According to DFT (r2SCAN), the Na<sub>K</sub> defect in KHg<sub>2</sub> (Imma) (1/8 substitution) has a length of lattice vector a of 5.196 Å, a b lattice parameter of 7.895 Å, a unit-cell parameter c of 8.991 Å, an average of the 16 shortest interatomic distances from the doping site of 3.750 Å and a relative variation of the volume per atom of -2.458 %.